Simulation summary

| Compound | Symmetry | System | measured | Theory | Magnetic moment per atom [Bohr magnetons per atom] |
|---|---|---|---|---|---|
| Ba2CoSe2O6Cl2 | Pnnm | -1% uniaxial strain along [010] | - | DFT (PBEsol) | 0.23 |
| rhombohedral perovskite lanthanum manganese oxide | - | AFM stacking of FM (0001) layers | - | DFT (PBE) | 0.20 |
| Sm2CuS4 | I4/mmm | - | - | DFT (PBEsol) | 1.47 |
| ordered MnS₀.₅Se₀.₅ | #187 | pressurized to 4 GPa | - | DFT-LDA | 1.10 |
| Rh₂GdAs₂ | #129 | - | - | PBE+U | 1.43 |
| ReSbBr | #187 | - | - | r2SCAN meta-GGA | 0.48 |
| tetrapotassium divanadate (K₄V₂O₇) | #12 | - | - | r2SCAN meta-GGA | 0.00 |
| SnV₃S₈ | - | isolated sheet | - | r2SCAN meta-GGA | 0.25 |
| spinel FeCr2S4 | Fd-3m | at 4 GPa | FeCr2S4 (spinel, Fd-3m) at ambient pressure: saturation moment per atom 0.214 μB | vdW-DF-cx | 0.29 |
| rhombohedral bismuth iron oxide | #161 | under biaxial strain of +1% in the (0001) plane, other dimensions fixed | BiFeO3 (perovskite): saturation moment per atom 0.01 μB (in a saturating field, 5 K, weak ferromagnetism of canted antiferromagnet, epitaxial film, SQUID magnetometry) | DFT (PBE) | 0.00 |
| MoCo₃Cu₂O₈ | #166 | - | - | r2SCAN meta-GGA | 0.78 |
| Au₂Ni₅ | #12 | under biaxial strain of -3% in the (001) plane, other dimensions fixed | - | DFT (PBEsol) | 0.37 |
| InMn₂Sr₅O₁₀ | #139 | - | - | PBE+U | 0.39 |
| BiFeZr₂Te₂ | #115 | - | - | DFT (PBEsol) | 0.35 |
| Ni | Fm-3m | +1.6% uniaxial strain along [001], other dimensions held | unstrained Ni (Fm-3m): saturation moment per atom 0.6 μB (bulk value) | RPBE | 0.61 |
| manganous iodide (MnI₂) | #12 | uniaxially strained by +1.6% along [010], zero transverse strain | - | SCAN | 0.00 |